Computed values

Ru(cod)(CO) adsorbed on Ru(0001), cod: 1,5-cyclooctadiene / rev-vdW-DF2 / net Bader charge on the adsorbate -0.25 e / work function change on adsorption (one adsorbate per 1.59 nm²) -0.76 eV / highest harmonic wavenumber of the adsorbate 3042 cm-1
InGaZnO4 in a low-density amorphous state at 4.75 g/cm³, In atom (bonded to 5 O and 1 H; to 6 O without the defect; 2.00 Å from the defect) at an O vacancy holding two H (charge 0; as two H on metals; the missing O was bonded to 2 In, 1 Ga and 1 Zn; nearest metals Zn at 2.0 Å, Ga at 2.4 Å, In at 2.5 Å, In at 2.5 Å and Ga at 3.3 Å) / r2SCAN meta-GGA (remark: not checked against measurements; a learned potential made the glass; with the core hole its sign may differ) / initial-state In 1s binding-energy shift (relative to its element's mean in the defect-free film) -0.08 eV / initial-state In 1s binding-energy shift (relative to the same atom without the defect) 0.13 eV
Al(CH3CH(CH2)CH3)F2 adsorbed on Al-terminated γ-TiAl(110) / detailed balance with unit sticking on optB88-vdW//rev-vdW-DF2 (remark: the same calculation in rev-vdW-DF2 missed its lab check on binding energies) / log10 of the desorption rate constant in s⁻¹ (200 °C) -3.7 / log10 of the desorption rate constant in s⁻¹ (300 °C) 0.1 / log10 of the desorption rate constant in s⁻¹ (400 °C) 2.7
zinc monoxide (ZnO), O vacancy adjacent to substitutional Cu on the Zn site, charge +1, atom: O with 1 Cu at 1.88 Å and 3 Zn at 1.93 to 1.98 Å, 1.9 Å from the defect / PBEsol ΔSCF on r²SCAN geometries (remark: such values missed their lab check; less sure, as charge may have moved towards the hole) / core-level O 1s binding-energy shift (relative to the perfect crystal) 0.25 eV
α-PbO2-type TiO2 co-doped with 1 Gd on Ti sites and 1 F on O sites in 8 formula units, space group P1, fully optimized lattice, most stable atomic arrangement found / r²SCAN+rVV10 (remark: not checked against measurements; the α-PbO2-type cell is partly reconstructed; the α-PbO2-type cell's phonons weren't tested) / mean bond length of Ti 1.934 Å / effective coordination number of Ti 5.3 / mean bond length of Gd 2.236 Å / effective coordination number of Gd 5.9
Ca-doped tetragonal (P42/nmc) HfO2 with Ca on 9.38% of cation sites and compensating vacancies on 4.69% of O sites, 0 GPa, Hf29Ca3O61 quasirandom supercell, single configuration / r²SCAN+rVV10 (remark: the tetragonal cell is distorted, and is tetragonal only on average; nearer to cubic than to tetragonal) / mean Bader charge of Ca 1.60 e / mean Bader charge of Hf 2.73 e / mean Bader charge of O -1.38 e
the reaction CNH* → NH* + C* on Si-terminated TiSi(210) (axes b < c < a) / rev-vdW-DF2 (remark: not checked against measurements; the surface itself rearranges) / reaction energy (each species adsorbed separately) -0.50 eV
reaction Ti(N(CH3)2)3(NH2)(Cp)* → Ti(N(CH3)2)2(NH2)(Cp)* + N(CH3)2* on N/Ti-terminated TiN(100) / optB88-vdW//rev-vdW-DF2 (remark: the same calculation in rev-vdW-DF2 missed its lab check) / activation barrier from the adsorbed reactant 0.54 eV
thermal ALD of PtSi on Si-terminated PtSi(011) (axes b < a < c) from Pt(CH3)3Cp, then SiH2Cl2, doses: 10 Pa for 2 s then 100 Pa for 10 s, with 5 s purges / a mean-field microkinetic model on rev-vdW-DF2 (worse than guessing on published processes) (remark: this model missed its lab check; the model has no sink for the precursor's carbon, so any that stays limits growth; some by-products' volatility is assumed; no growth of PtSi, with solid C favoured; that may be false, as this functional puts deposition too far uphill) / net Pt growth per cycle (200 °C) 0.00 atoms/nm² / net Si growth per cycle (200 °C) 0.00 atoms/nm² / net Pt growth per cycle (400 °C) 0.035 atoms/nm² / net Si growth per cycle (400 °C) 0.034 atoms/nm²
single gas-phase pair of neutral Mo and Au atoms, state: lowest found, energy reference: free atoms / scalar-relativistic PBE0 (remark: not checked against measurements) / interaction energy (2.4 Å apart) -1.837 eV
single Ru vacancy in amorphous Ru72B28, average over sites / r2SCAN meta-GGA (remark: not checked against measurements; a learned potential made the glass; sites were chosen for an easy hop of the host's atom) / barrier for a neighbouring Ru atom to hop in 0.79 eV
gaseous Pd(PMe3), name: (trimethylphosphine)palladium / ωB97M-V//ωB97X-D3(BJ) / change in the cation's energy on relaxing from the neutral's geometry -0.19 eV
a free-standing (010) film of 6 cation layers cut from polar orthorhombic (Pca21) HfO2, polar axis c, 1×2 cell, bare / HSE06 on r²SCAN+rVV10 geometries (remark: this method missed its lab check; the k-mesh can miss a band edge) / ionisation energy (from the bulk band edge, mean of both faces) 8.61 eV
tetragonal iridium(IV) oxide (IrO2) (space group P42/mnm), rutile-type structure, in tension along [100], other stresses relaxed / r2SCAN meta-GGA (remark: run without spin, though a magnetic state lies lower at the highest stress) / lowest phonon frequency (over a small supercell's wavevectors without the translations, negative if imaginary, at 30% tensile strain) 1.59 THz
layered perovskite Sr4Ti3O10 (Ruddlesden-Popper) with 1 La in place of Sr and 1 Al in place of Ti for every 2 formula units, space group C2, fully optimized lattice, most stable atomic arrangement found / HSE06 on r²SCAN+rVV10 geometries (remark: not checked against measurements) / calculated band gap 3.38 eV
bond-breaking attack by aqueous HF, with H3PO4 present, on the Si–O bond of the low-k SiOCH model cluster Si(CH3)(OH)2–OSiH3, associative mechanism, 3 additional explicit waters, preformed etchant complex at 1 mol/L / ωB97M-V/C-PCM//B3LYP-D4 (remark: this method missed its lab check; in ωB97M-V/SMD it lies below a neighboring minimum, so is no barrier from that side) / Gibbs energy of the second transition state relative to the separated reactants (H transfer, 25 °C) 56.2 kJ/mol / Gibbs energy of the third transition state relative to the separated reactants (Si-O breaks, 25 °C) 59.3 kJ/mol
W dopant on the Hf site at the 180° (010) domain wall in orthorhombic Pca2_1 Hf0.5Zr0.5O2, tetragonal distortion pattern retained, polar layers in registry, alternating (001) cation planes, q = +2, defect at fractional coordinates (0, 0, 0) of the nonpolar parent, 53 Å² of wall per defect / LDA on r²SCAN+rVV10 geometries (remark: not checked against measurements; uncorrected for its images' field, which can attract the wall) / size of its energy difference between the two domains 0.000 eV
the aqueous cleavage of the Si-C bond of Si(CH2SiH3)2(OH)-CH2SiH3 (a cluster model of SiC or SiCO) by acid hydrolysis with H3O⁺, 3 further explicit waters, etchant at 1 mol/L, dissociative path / ωB97M-V/SMD//B3LYP-D4 (remark: this method missed its lab check; in ωB97M-V/SMD it lies below a neighboring minimum, so is no barrier from that side; probably too high, as the hydronium must stay beside the bond) / Gibbs energy of the second transition state relative to the separated reactants (Si-C breaks and H transfer, 25 °C) 127.9 kJ/mol / Gibbs energy of the third transition state relative to the separated reactants (H transfer, 25 °C) 115.8 kJ/mol
N2O adsorbate on a clean Cu2O(111) substrate, molecular adsorption, coverage 0.81 nm⁻² / r²SCAN+rVV10 (remark: distant slab atoms move, so it may depend on the cell's size; the surface is metastable, as it has a lower form) / deformation energy of the surface 0.30 eV / deformation energy of the adsorbate 0.00 eV / interaction energy of the deformed adsorbate and surface -1.07 eV / nonlocal dispersion term of the adsorption energy -0.12 eV / zero-point energy change on adsorption 0.03 eV / highest harmonic wavenumber of the adsorbate 2389 cm-1
amorphous In-Zn oxide (In:Zn = 1:2), Zn atom (bonded to 4 O and 1 H; to 5 O without the defect; 1.94 Å from the defect) at an O vacancy holding one H (charge +1; as H on metal; the missing O was bonded to 1 In and 2 Zn; nearest metals Zn at 1.9 Å, In at 2.0 Å, Zn at 2.0 Å, In at 3.2 Å and Zn at 3.3 Å) / r2SCAN meta-GGA (remark: not checked against measurements; a learned potential made the glass; without the cell's charged background, about 0.2 eV higher per unit of positive charge; with the core hole its sign may differ) / initial-state Zn 1s binding-energy shift (relative to its element's mean in the defect-free film) 0.55 eV / initial-state Zn 1s binding-energy shift (relative to the same atom without the defect) 0.89 eV
C-site Si near the boundary between SiO2 and polar-face 4H-SiC, Si-coordinated site (CN = 4) in 4H-SiC, d = 3.8 Å from interface 1, (0001) Si face in contact with SiO2 / r2SCAN meta-GGA (remark: one site in one model; shallow levels aren't counted) / stable charge with the Fermi level at the VBM of 4H-SiC 1 e / stable charge with the Fermi level at the CBM of 4H-SiC 0.00 e
wurtzite AlN with 16.7% Y on the cation sublattice, 0 GPa, Al40Y8N48 quasirandom supercell, single configuration, one polar domain / r2SCAN meta-GGA (remark: not checked against measurements) / elastic constant C11 317 GPa / elastic constant C12 137 GPa / elastic constant C13 116 GPa / elastic constant C33 291 GPa / elastic constant C44 97 GPa
HBr on the dehydroxylated, siloxane-bridged α-quartz SiO2(0001) surface, molecular adsorption, coverage 0.70 nm⁻² / r²SCAN+rVV10 / deformation energy of the surface 0.00 eV / deformation energy of the adsorbate 0.00 eV / interaction energy of the deformed adsorbate and surface -0.21 eV / nonlocal dispersion term of the adsorption energy -0.10 eV / zero-point energy change on adsorption 0.03 eV / highest harmonic wavenumber of the adsorbate 2600 cm-1
an adlayer of RhCp on Rh(211), 1.07 nm² cell / rev-vdW-DF2 (remark: not checked against measurements; at best metastable in rev-vdW-DF2; a forced packing, past saturation) / mean formation energy per adsorbate (4.7 per nm², against Rh(s), CH4(g) and H2(g)) 5.44 eV